First-principles data

HfTiN2Cl2 (space group P21/m) by PBE+D3(BJ) => theoretical electronic band gap 1.1 eV
HfSnN2Cl2, sheet by DFT-PBEsol => ionization energy 7.0 eV
ordered Ga₀.₅Al₀.₅N (112̄0) surface (space group No. 160), 7.9 Å film by DFT-PBE => electron affinity (EA) 3.8 eV
HfTa₄C₅ (space group No. 12), point defect N_C (next to 6 Ta), 1 in 15 by DFT-PBEsol => a 10.47 angstrom, unit-cell edge length b 3.159 angstrom, unit-cell parameter c 7.741 angstrom, ⟨dNN⟩ (dopant site, 6-fold coordination) 2.275 angstrom, lattice volume change on a per-atom basis -0.218 %
IrPtGeSi (space group No. 26), point defect Ir_Si×, 32-atom cell, from the pure elements by DFT-PBEsol => E_form 3.9 eV
VMoN₂ (space group No. 164), point defect Mo_V×, 36-atom cell by DFT-PBEsol => mean outward NN displacement Δr around the defect 0.047 angstrom, maximum change in position of a host atom 0.048 angstrom
Rb4Au7Sn2 (space group R-3m), K substituting for Rb (17-fold site), 1 in 8 by DFT-PBE => density of states N(E) averaged over approximately EF ± 0.4 eV 0.265 states/eV per atom
Zn₃SeTe₂ (space group No. 44) by MACE-MPA-0 (machine-learned potential) => VRH shear modulus G 22.16 GPa, Young's modulus E in the Hill approximation 57.64 GPa